Simulation summary

tetragonal BaIr4Ge6 (space group I-42m, #121), neutral V_Ge defect (site 1 of 2), 33-atom cell
functional: DFT (r2SCAN)
average nearest-neighbor outward relaxation at the defect site: 0.179 Å
max. displacement of host atoms: 0.265 Å

tetragonal Tl2PdCuF6 (space group I4/mmm, #139), neutral V_F defect, 30-atom cell
functional: DFT-PBEsol
average nearest-neighbor outward relaxation at the defect site: -0.085 Å
max. displacement of host atoms: 0.166 Å

tetragonal Ti2Ni9Zn (space group P4/mmm, #123), neutral Ni_Zn defect, 48-atom cell
functional: DFT-PBEsol
average nearest-neighbor outward relaxation at the defect site: -0.028 Å
max. displacement of host atoms: 0.044 Å

monoclinic Sc6Ge2PS3 (space group C2/m, #12), neutral V_Ge defect, 36-atom cell
functional: DFT (r2SCAN)
average nearest-neighbor outward relaxation at the defect site: 0.057 Å
max. displacement of host atoms: 0.062 Å

tetragonal V2Ir3Zn (space group P4/mmm, #123), neutral Zn_V defect, 24-atom cell
functional: DFT (r2SCAN)
average nearest-neighbor outward relaxation at the defect site: -0.009 Å
max. displacement of host atoms: 0.110 Å

tetragonal Sc3Ir2Sn (space group P4/mmm, #123), neutral Sn_Ir defect, 24-atom cell
functional: DFT (r2SCAN)
average nearest-neighbor outward relaxation at the defect site: 0.064 Å
max. displacement of host atoms: 0.129 Å

SrLaTeSe (space group R3m), neutral Se vacancy, 28-atom cell
functional: DFT (r2SCAN)
average nearest-neighbor outward relaxation at the defect site: 0.014 Å
max. displacement of host atoms: 0.034 Å

monoclinic ordered Sc0.875Ga0.125N (space group C2/m, #12), neutral V_Sc defect (site 2 of 4), 32-atom cell
functional: DFT (r2SCAN)
average nearest-neighbor outward relaxation at the defect site: 0.128 Å
max. displacement of host atoms: 0.220 Å